## magnesium scandium oxide MgSc2O4 (space group Fd-3m), interstitial hydrogen
derived from HSE06, and from the study of a defect (r2SCAN, against HSE06's band edges) results
defect formation energy of hydrogen in the +1 charge state at the hydrogen donor transition level: 2.67 eV

## cesium palladium carbide Cs9Pd5C5 (space group R-3), (11-20)-oriented surface
DFT (r2SCAN) results
surface formation energy: 0.2 J/m^2